Calculated properties

Calculations on Zn$_{12}$Y in I4/mmm with DFT (r2SCAN) yield a 450 nm reflectance of 71 %, a 550 nm reflectance of 67 %, a 633 nm reflectance of 61 % and a 650 nm reflectance of 60 %.
Calculations on TiAsSe$_4$ in C2/m with r2SCAN+rVV10 yield a principal component of the electric field gradient at the titanium site of -1.55 ×10²¹ V/m², a η of the EFG at Ti of 0.49, a magnitude of the Ti quadrupole coupling constant of 9.24 MHz, a highest Ti NQR frequency of 1.93 MHz, a principal component of the electric field gradient at the arsenic site of 3.69 ×10²¹ V/m² and a η of the EFG at As of 0.43.
Calculations on GdTl$_3$Br$_6$ in C2 with r2SCAN+rVV10 yield a magnetic moment per atom of 0.70 μB/atom.
With DFT (r2SCAN), we obtain for Ga$_2$Ag$_5$Mg$_4$ in C2/m a product of resistivity and electron mean free path along the least favourable axis of 14.8 ×10⁻¹⁶ Ω m².
With DFT (r2SCAN), we obtain for AlSrNaH$_6$ in F-43m a principal component of the electric field gradient at the sodium site of 0.00 ×10²¹ V/m², a principal component of the electric field gradient at the strontium site of 0.00 ×10²¹ V/m², a principal component of the electric field gradient at the aluminum site of 0.00 ×10²¹ V/m², a principal component of the electric field gradient at the hydrogen site of 0.46 ×10²¹ V/m², a η of the EFG at H of 0.44 and a magnitude of the H quadrupole coupling constant of 0.032 MHz.
Calculations on Au$_2$RuLa$_6$O in P2$_1$/c with DFT (r2SCAN) yield a volume of 27.8 Å³ per atom.
Calculations on Al$_2$Ag$_4$MgSr in R-3m with DFT (r2SCAN) yield an optical dielectric constant (real part, 633 nm) of -12 and an imaginary part of the relative permittivity at 633 nm of 8.5.
With r2SCAN shifted to the HSE06 gap, we obtain for Cu$_2$CsH$_3$ in Cmcm a long-wavelength limit of the optical refractive index n$_∞$ of 2.10, an electronic contribution to the dielectric constant of 4.43, a real part of the complex refractive index at 589 nm of 2.30, a long-wavelength Δn of 0.390, a birefringence value (Δn) at λ = 589 nm of 0.586 and a lowest photon energy with direct absorption coefficient α$_{dir}$ ≥ 1 μm⁻¹ of 2.65 eV.